Compound & Case & Method & Remark & log10 uptake-rate ratio, Cu(111) over SiO2, at 150 °C (lower bound) & log10 uptake-rate ratio, Cu(111) over SiO2, at 250 °C (lower bound) & Upper end of the range of log10(rate on Cu(111) / rate on SiO2) for uptake at 150 °C & Upper end of the range of log10(rate on Cu(111) / rate on SiO2) for uptake at 250 °C \\
\hline
pristine Cu(111) compared to a-SiO2 with a surface OH density of 4.1 per nm² & initial uptake of trimethylaluminium after the inhibitor butanethiol (100 Pa; a layer with a one-molecule gap in each cell wherever it stays), precursor pressure at the surface 10 Pa & transition-state theory on r²SCAN+rVV10 (no better than guessing on published processes) & this method missed its lab check on sticking probabilities; first steps on ideal surfaces, not a film's selectivity; one patch of a glass that a learned potential made; the limits are for a further step that takes 1 s or no time; the slab has a lower form; this approach missed its lab check on selectivity; uptake on Cu(111) may be too high & -10.7 & -9.5 & -3.4 & -3.6 \\